{"compound": "Si(100)-(2×1) surface with every dimer terminated by one H per atom, loaded with 3.4 HCl/nm²", "system": "removal of one surface atom as SiCl3(g), simulation cell with a 1.18 nm² cross-section parallel to the surface", "method": "RPBE//r2SCAN+rVV10", "remark": "not checked against measurements; a rebuilt layer, which a real surface needn't reach; an upper bound", "removal energy at the easiest site found, with any ligands taken from the surface [eV]": 2.10}